Calculated properties

With r2SCAN shifted to the HSE06 gap with spin–orbit coupling, we obtain for Bi2GeO5 [Cm] a principal refractive index at 589 nm (axis inclined 55° to c) of 2.09, an index of refraction at 14° to the a-axis for a wavelength of 589 nm of 2.29 and a b-axis refractive index at 589 nm of 2.34. With r2SCAN, we obtain for Y4Pd12Zn [Im-3m] an average volume per atom of 17.4 A^3/atom. With r2SCAN, we obtain for α-VIr [#65] a maximum spin moment within an atomic sphere of 0.23 Bohr magnetons. With r2SCAN, we obtain for MgZnW2N4 [P-3m1] an E_hull of 66 meV atom⁻¹, an energy of cohesion of 5.48 eV atom⁻¹, a volumetric mass density of 10.75 g/cm^3 and a ΔEf with SOC of -0.678 eV atom⁻¹. With r2SCAN, we obtain for Sr₃SF₃ [#148] a number of electrons in occupied 3p states per S atom of 5.4, an occupied S 3p band center relative to the valence band maximum of -3.73 eV, a number of electrons in occupied 2p states per F atom of 5.8 and an occupied F 2p band center relative to the valence band maximum of -7.23 eV. With r2SCAN+rVV10, we obtain for Zr3Sn2S8 [C2/m] a number of electrons in occupied 4d states per Zr atom of 2.6, a number of electrons in occupied 5s states per Sn atom of 1.9, an occupied Sn 5s band center relative to the valence band maximum of -5.44 eV, a number of electrons in occupied 5p states per Sn atom of 1.5, a number of electrons in occupied 3p states per S atom of 4.6 and an occupied S 3p band center relative to the valence band maximum of -2.99 eV. With r2SCAN, we obtain for MoFe₅ [#216] a spectral position of the reflectivity minimum of 460 nm and a reflectivity at the dip wavelength of 53 %. With r2SCAN+rVV10, we obtain for Re₂O₄Cl₅ [#1] an elastic stiffness C11 of 19.3 GPa, an elastic stiffness C12 of 7.2 GPa, an elastic stiffness C13 of 8.5 GPa, an elastic stiffness C22 of 23.5 GPa, an elastic stiffness C23 of 8.2 GPa and an elastic stiffness C33 of 26.3 GPa. With HSE06, we obtain for Be₂(AsO₄)(OH)·2H₂O [#14] a calculated minimum direct energy gap of 6.81 eV and a calculated band gap with SOC of 6.75 eV. Calculations on double perovskite La₂MnCrO₆ with r2SCAN+U yield a Vzz(La) of -11.5 ×10²¹ V/m², an asymmetry parameter of the electric field gradient at La of 0.66, a size of the La NMR quadrupolar coupling CQ of 57.2 MHz, a highest NQR transition frequency for La of 11.7 MHz, a Vzz(Mn) of 6.42 ×10²¹ V/m² and an asymmetry parameter of the electric field gradient at Mn of 0.10. With r2SCAN+U, we obtain for CsBe₂UCl₈ [#148] a m*_DOS (electrons) of 18 m_0, a conduction band effective density of states Nc at 300 K of 2e+21 cm^-3, an E(next same-spin CB) − E(lowest CB) of 0.01 eV, a separation between the spin-up and spin-down conduction band minima of 0.73 eV, a m*_DOS,h of 29 m_0 and an effective density of states in the valence band at 300 K of 3.8e+21 cm^-3. Calculations on Ba₄Cu₃Ga [#25] with r2SCAN yield a spectral position of the reflectivity minimum of 430 nm and a reflectivity at the dip wavelength of 39 %. With r2SCAN+rVV10, we obtain for IrV2S6 [P-1] a m*e (∥ layers) of 5.0 m_0, a m*_DOS (electrons) of 7.9 m_0, a conduction band effective density of states Nc at 300 K of 5.5e+20 cm^-3, an E(next same-spin CB) − E(lowest CB) of 0.08 eV, an effective hole mass of 3.5 m_0 and an in-plane effective mass of holes of 4.5 m_0. With r2SCAN+rVV10, we obtain for RuSe [#129] a N_4d(EF) of Ru in states/(eV·Ru atom) of 0.61 and a N_4p(EF) of Se in states/(eV·Se atom) of 0.13. With r2SCAN, we obtain for silver hexafluorotitanate (Ag₂TiF₆) [#136] a splitting of the top two valence bands of 0.00 eV. With r2SCAN, we obtain for DyPtSi [#62] a N_5d(EF) of Dy in states/(eV·Dy atom) of 0.48, a N_5d(EF) of Pt in states/(eV·Pt atom) of 0.24 and a N_3p(EF) of Si in states/(eV·Si atom) of 0.37. Calculations on LaFeHf₂N₄ [#63] with HSE06 yield a calculated VBM–CBM gap of 0.20 eV. With r2SCAN, we obtain for Mg₄InSn [#123] a Re(ε) at 633 nm of 24 and an ε2 at 633 nm of 5.9. With r2SCAN+rVV10, we obtain for Sn3Bi2Sb6 [R-3m] a resistivity–mean free path product along the worst axis of 53.5 ×10⁻¹⁶ Ω m². With r2SCAN+rVV10, we obtain for ordered Ba₀.₅Sr₀.₅AgBi [#164] an elastic shear modulus of 26.9 GPa, an elastic modulus of 66.5 GPa, a transverse contraction ratio of 0.24, a volumetric mass density of 7.67 g/cm^3, a B of 38.4 GPa and a universal anisotropy factor AU of 0.60. With r2SCAN+rVV10, we obtain for BaSrMgSbAs [#36] a m*h,a of 0.52 m_0, an effective mass of holes in the b direction of 0.66 m_0 and a m*h,∥c of 1.5 m_0. Calculations on CsYTiSe₄ [#11] with r2SCAN+rVV10 yield a splitting of the top two valence bands of 0.13 eV. With r2SCAN, we obtain for Sr₃In₈Al₃ [#71] an imaginary part of the interband dielectric function at 0.5 eV of 79, an imaginary part of the interband dielectric function at 0.75 eV of 61, an imaginary part of the interband dielectric function at 1 eV of 45, an imaginary part of the interband dielectric function at 1.25 eV of 40, an imaginary part of the interband dielectric function at 1.5 eV of 32 and an imaginary part of the interband dielectric function at 2 eV of 28. With r2SCAN, we obtain for LiAc(CO3)2 [C2/c] a calculated VBM–CBM gap of 5.93 eV.